breaking of the silicon-silicon bond in SiF3-SiH2SiH3 (a molecular model of silicon) by the OH⁻ ion in water, 3 extra explicit H2O, [etchant] = 1 M, associative pathway by ωB97M-V/C-PCM//B3LYP-D4 (remark: this method missed its lab check; no saddle was found, so a constrained structure stands in for it) -> ΔG‡(TS1) vs. separated reactants (Si–O formation, 25 °C) 43.3 kJ mol⁻¹
amorphous Ga-Zn oxide (Ga:Zn = 1:5), Zn atom (bonded to 3 O at 1.81 to 2.04 Å), defect-free, quenched sample 7 by HSE06 on r2SCAN geometries (remark: such values missed their lab check; a learned potential made the glass) -> electric quadrupole interaction constant C_Q(⁶⁷Zn) 49.5 MHz
bare C54-TiSi2(001), surface Ti atom (bonded to 8 Si, and to F of the adsorbate; 0.1 Å above the adsorbate-free surface's top heavy atom) beside reacted CF2 (split into CF (on Si and Ti) and F (on Ti)), coverage 0.64 per nm² by PBEsol ΔSCF on r2SCAN+rVV10 geometries (remark: its lab check passed, but had no case like this; the thin slab distorts; the surface is metastable, as it has a lower form; its calibration, in a metal, may not carry over; other products may be lower) -> E_B(Ti 2p3/2) (E_F = 0, calibrated to one experimental line) 454.49 eV
Ir atom dissolved interstitially in amorphous La2Si2O7, charge state -1, E_F at midgap, averaged over the lowest-energy site of each cell by r2SCAN+rVV10 on r2SCAN geometries (remark: not checked against measurements; a learned potential made the glass) -> heat of solution relative to bulk Ir 3.82 eV, E_sol vs. isolated Ir atom -3.76 eV
α-quartz SiO2 [No. 154], C(Si)–Zr(Si) complex, charge +1, spin 1/2, about C1 symmetry, nucleus: Si with 4 O at 1.60 to 1.68 Å, 1.68 Å from the atom with the most spin by PBEsol on HSE06 geometries -> net unpaired spin inside the atomic Voronoi polyhedron -0.009 electrons
amorphous indium zinc oxide with an atomic In:Zn ratio of 2:1, O atom (bonded to 3 In and 1 Zn at 2.07 to 2.16 Å), melt-quench model no. 5, without defects by r²SCAN (remark: such values missed their lab check; a learned potential made the glass) -> nuclear quadrupole coupling constant C_Q of ¹⁷O -2.15 MHz, EFG asymmetry parameter η 0.49
Lu2Au2In [No. 127] by GGA-PBEsol (remark: not checked against measurements; the lattice has imaginary phonons at 295 K in one or more functionals) -> G/A (ballistic) across (001) 0.647 ×10¹⁵ S/m², G/A (ballistic) across (100) 0.320 ×10¹⁵ S/m², G/A (ballistic) across (110) 0.308 ×10¹⁵ S/m², G/A (ballistic) across (101) 0.622 ×10¹⁵ S/m², G/A (ballistic) across (111) 0.600 ×10¹⁵ S/m², direction-averaged specific Sharvin conductance 0.472 ×10¹⁵ S/m²
clean Cu(100), surface Cu atom (bonded to 8 Cu, and to Cl of the adsorbate; 0.1 Å above the adsorbate-free surface's top heavy atom; one of 2 alike) beside intact adsorbed BCl3, adsorbed at an areal density of 0.99/nm² by r2SCAN ΔSCF on r2SCAN+rVV10 geometries (remark: its lab check passed, but had no case like this) -> E_B(Cu 2p3/2) (E_F = 0, calibrated to one experimental line) 932.52 eV, ΔE_B(Cu 2p3/2) relative to the substrate line -0.28 eV, initial-state part of BE(Cu 2p3/2) − BE(substrate Cu 2p3/2) -0.60 eV, Cu 2p3/2 core-level shift from the substrate line (final-state part only) 0.32 eV
bare wurtzite ZnO(10-10), ordered monolayer of the amine C18H39N (R-NH2 → RNH2*, R = octadecyl), 2.98 molecules per nm², 1 per cell by rev-vdW-DF2 (remark: this kind of calculation missed its lab check; such tilts were far too large) -> off-normal tilt of the molecular chains 59 degrees
clean Mo(110), loss peak (mostly the umbrella of CH3 bonded to Si) in the infrared difference spectrum (after less before, reacting groups only, field normal to the surface, 20 cm-1 line width) of the step Cl* + SiMe3* → SiMe3Cl (earlier: SiMe3Cl dissociates at its bond to Cl), simulation cell of 1.1 nm² by r2SCAN+rVV10 (remark: not checked against measurements; the product may have lower forms) -> integrated IR intensity of a single line as high as the loss peak, per cell 1.9 km/mol
SiOₓ (amorphous, x = 1.75, cell formula Si40O70), reaction Si-Si + HBr → Si-Br + H-Si of one molecule with one Si-Si bond, at one 2.37 Å bond selected for low transition-state energy, attacked Si coordinated by 3 O and 1 Si, leaving Si by 3 O and 1 Si, its other bonds at 107°, 110° and 112° to the breaking bond by rev-vdW-DF2 on r2SCAN+rVV10 geometries (remark: barely checked against measurements; the glass is a bond-switching model; other bonds change too; probably about 0.2 eV too low, to judge by coupled cluster on molecules) -> energy of the activated complex relative to the free gas and the bare glass 1.06 eV, E_TS − E(lowest state of the molecule beside the bond) 1.13 eV
H interstitial near where HfO2 meets the (110) face of GaAs, 1.7 Å into the amorphous HfO2 from interface 2, the lower (110) face of GaAs against HfO2, bonded to 1 O at charge +1, bonded to 1 Ga + 1 Hf at charge -1 by TASK (remark: one site in one model; its depth differs with its charge; the same calculation in HSE06 missed its lab check) -> thermodynamic charge transition level ε(+1/-1) referenced to the GaAs valence band maximum 0.68 eV
amorphous indium gallium oxide with an atomic In:Ga ratio of 2:1, In atom (bonded to 5 O; 3.93 Å from the defect) at interstitial H (charge +1; as a hydroxyl; nearest metals In at 2.5 Å, In at 2.7 Å, In at 2.7 Å, In at 2.8 Å and In at 2.9 Å) by HSE06 on r2SCAN geometries (remark: such values missed their lab check, which had only other elements; a learned potential made the glass; the sign means little, as η is near 1) -> nuclear quadrupole interaction constant C_Q(¹¹⁵In) 169 MHz
HI* → H* + I* on Si-terminated CoSi2(111) with 7.2 I/nm² preadsorbed, A = 1.12 nm² by rev-vdW-DF2 -> stretched I-H bond length in the TS geometry (bond breaking) 1.93 angstrom, TS imaginary mode frequency with a frozen slab (absolute value) 576 1/cm, net QTAIM charge on the adsorbate in the transition state -0.32 e, zero-point vibrational energy correction to the forward reaction barrier -0.09 eV
HfO2 [No. 29], C(O)–Si(Hf) complex, charge +1, spin 1/2, on the O site with 4 Hf at a mean 2.18 Å, about C1 symmetry, nucleus: O with 3 Hf at 2.07 to 2.13 Å, 2.67 Å from the atom with the most spin by HSE (remark: the electron may be partly the host's own) -> PAW-sphere p spin population of the atom 0.023 electrons
N-on-O substitution near the SiO2/polar GaN interfaces, SiO2/GaN interface #2 (N-polar, (000-1)), 2.6 Å on the amorphous SiO2 side, bonded to 2 Si by HISS (remark: one site in one model; the same calculation in HSE06 missed its lab check) -> Hubbard U of the defect level, U_eff, with q = 0 as the middle charge state 1.21 eV
rutile SnO2 [No. 136], Tc(Sn) center, global-minimum configuration found for each charge state by HSE (remark: not checked against measurements) -> (1+/0) CTL above the VBM 1.53 eV, pressure coefficient of the (+1/0) charge transition level with respect to the valence band edge 13 meV/GPa, ∂(E_CBM − ε(+1/0))/∂P 42 meV/GPa
periclase (MgO), Ga(Mg)–V(O) complex, charge 0, spin 1/2, about C4v symmetry, nucleus: Mg with 5 O at 2.06 to 2.11 Å, 4.03 Å from the atom with the most spin by HSE -> ²⁵Mg quadrupolar coupling constant C_Q 0.12 MHz, net unpaired spin inside the atomic Voronoi polyhedron 0.183 electrons, s-orbital spin population in the atom's PAW sphere 0.018 electrons, PAW-sphere p spin population of the atom 0.015 electrons, atomic d spin population ρ_d (PAW sphere) 0.004 electrons
NiSi [Pnma], Cd migration by the vacancy mechanism, on Si's site, paired with a vacancy of Si, axes b < a < c by r²SCAN (remark: not checked against measurements; an upper bound; activation energies built on it missed their lab check) -> energy barrier for migration parallel to [010] 1.50 eV, upper limit on the migration energy for diffusion in all three dimensions 1.77 eV, highest saddle-point energy for solute jumps, relative to the most stable solute–vacancy pair 0.33 eV
reaction Ru(cymene)(tmm)* → Ru(CH2C(CH)CH2)(cymene)* + H* on Ru(0001) precovered with 7.5 NH per nm², 1.59 nm² cell, cymene: p-cymene, tmm: trimethylenemethane by harmonic transition-state theory on rev-vdW-DF2 (remark: this method missed its lab check on clean surfaces' barriers; the layer has a lower arrangement that the search missed; any barrier to entering the layer is left out; may be too fast, as any rise to the separated fragments isn't counted) -> log10 of the unblocked reaction probability per gas-surface encounter at 300 °C (no blocking by the layer) -3.9
otherwise clean GaSb(110), reaction H2(g) + Cl* → H* + HCl(g) (exchange with a surface group; the molecule's H atom bonds to the surface group's Cl atom, and the rest of the molecule stays on the surface) at a surface Ga atom, a neighbouring Sb bears H, 1.58 nm² cell by HSE06-D3(BJ)//r2SCAN+rVV10 (remark: not checked against measurements) -> pre-reaction adsorption energy, negative when bound -0.13 eV, reaction energy ΔE, separated reactants → separated products 1.15 eV, reaction energy ΔE, separated reactants → adsorbed products (before desorption) 0.58 eV, E_des of the gaseous product 0.57 eV
half-monolayer (2×1)-O structure on W(110), with O in threefold-coordinated hollows, after adsorbing Cl at an areal density of 10.6 × 10¹⁴ cm⁻², cell area 1.13 nm² by r2SCAN+rVV10 (remark: a rebuilt layer, which a real surface needn't reach; this method missed its lab check on level shifts) -> vacuum level relative to the Fermi level 6.19 eV, modification-induced work function change, ΔΦ 1.06 eV
gaseous As(NEtMe)(OH), name: (ethylmethylamido)(hydroxo)arsenic by ωB97M-V//ωB97X-D3(BJ) (remark: not checked against measurements) -> electron affinity E(optimized neutral) − E(optimized anion) 0.89 eV
polar o-phase of Hf0.5Zr0.5O2 (Pca2₁), (011) film, equibiaxial strain +2%, one SQS realization (Hf16Zr16O64), lowest unconstrained path found for polarization switching in 32 f.u. by GGA-PBEsol (remark: not checked against measurements) -> activation barrier for ferroelectric switching 22.1 meV per formula unit
amorphous indium gallium zinc oxide with an atomic ratio of In:Ga:Zn = 1:2:1, In atom (bonded to 6 O; 3.96 Å from the defect) at interstitial H (charge +1; as a hydroxyl; nearest metals Ga at 2.5 Å, Zn at 2.5 Å, Zn at 2.6 Å, In at 2.8 Å and Ga at 3.0 Å) by HSE06 on r2SCAN geometries (remark: such values missed their lab check, which had only other elements; a learned potential made the glass) -> nuclear quadrupole interaction constant C_Q(¹¹⁵In) 193 MHz
amorphous gallium zinc oxide with an atomic Ga:Zn ratio of 5:1, Ga atom (bonded to 4 O; 3.26 Å from the defect) at an O vacancy holding two H (charge 0; as two H on metals; the missing O was bonded to 3 Ga; nearest metals Ga at 1.7 Å, Ga at 1.9 Å, Ga at 2.0 Å, Ga at 3.2 Å and Zn at 3.2 Å) by HSE06 on r2SCAN geometries (remark: such values missed their lab check; a learned potential made the glass; includes a lasting rearrangement of the glass; the sign means little, as η is near 1) -> NQCC C_Q for Ga-71 -22.1 MHz
AB-type thermal ALD process for Ir on Ir(211) (A = [Ir(chd)(EtCp)], B = HCOOH), doses: 10 Pa for 2 s then 100 Pa for 10 s, with 5 s purges, chd: 1,3-cyclohexadiene by a mean-field microkinetic model on rev-vdW-DF2 (worse than guessing on published processes) (remark: this model missed its lab check; every site acts as a step edge in the model; the precursor already loosens a ligand as it lands; the model has no sink for the precursor's carbon, so any that stays limits growth; by-products leave only because the model's crowding weakens their binding; self-limited growth, with solid C favoured) -> net growth per cycle of iridium at a deposition temperature of 400 °C 0.19 atoms/nm²
w-Al0.67Sc0.33N(0001) capacitor (Pt(111) electrodes, shorted, V = 0), 8 cation planes thick, ordered alloy with zigzag chains of the rarer cation, fcc Pt strained to fit the film, abrupt single-domain model, polarized from bottom to top, with one added H atom in the bottom electrode, one per 55 Å², neutral cell, planes counted from the interface that the polarization points away from by r2SCAN+rVV10 (remark: not checked against measurements) -> ΔE_band relative to E_F at cation plane no. 7 (defective − defect-free) 0.00 eV, ΔE_band relative to E_F at cation plane no. 8 (defective − defect-free) 0.00 eV
AlN in the flat-layer P6_3/mmc-type hexagonal structure (planarity imposed), with Zn on 16.7% and Ti on 16.7% of cation sites, in-plane lattice fixed to that of wurtzite (0001) at +3% biaxial strain, one Al32Zn8Ti8N48 special quasirandom structure by HSE06 on r2SCAN+rVV10 geometries (remark: not checked against measurements) -> ΔE relative to the wurtzite film 148.3 meV per formula unit
rutile GeO2 [No. 136], Hg(Ge) center, charge 0, spin 1, about D2h symmetry, nucleus: O with 3 Ge at 1.87 to 1.89 Å, 4.37 Å from the atom with the most spin, mean of 2 alike by r2SCAN on HSE06 geometries -> ¹⁷O quadrupole coupling constant 7.84 MHz, net unpaired spin inside the atomic Voronoi polyhedron 0.030 electrons
HF2⁻ attack on a SiF3-N(CH3)2 cluster representing SiCN with Si–N bond rupture in aqueous medium, 3 extra explicit H2O, [etchant] = 1 M, associative pathway by ωB97M-V/SMD//B3LYP-D4 (remark: this method missed its lab check; ωB97M-V's Si-N barriers are far below those from measured etch rates) -> gas-phase electronic component of the free-energy barrier at 25 °C -1.2 kJ mol⁻¹, solvation contribution to the Gibbs free energy of activation (implicit solvent, 25 °C) 71.8 kJ mol⁻¹, zero-point vibrational energy (ZPVE) contribution to the Gibbs energy of activation at 25 °C -8.0 kJ mol⁻¹, thermal enthalpy contribution to the Gibbs free energy of activation at 25 °C 1.9 kJ mol⁻¹, activation entropy term −TΔS‡ at 25 °C -6.2 kJ mol⁻¹
beta-SiC, C(Si)–N(C) complex, 3C polytype, charge 0, spin 1/2, about C3v symmetry, nucleus: C with 1 C at 1.56 Å and 3 Si at 1.91 to 1.94 Å, 1.56 Å from the atom with the most spin, mean of 3 alike by DD-PBE0 on HSE06 geometries -> isotropic HFCC for ¹³C -11.0 MHz, ¹³C anisotropic hyperfine parameter b (A∥ = a + 2b) 0.99 MHz, net unpaired spin inside the atomic Voronoi polyhedron 0.012 electrons